crystal; symmetry; case; method; remark; result
W2MoO9; Cmmm; -1% biaxial strain in the (010) plane; DFT (PBE); -; volume 15.1 Å³/atom
In4P3As; Amm2; -; DFT (PBE); doubtful: the gap is so narrow that the bands may be crossed or inverted; calculated band gap 0.12 eV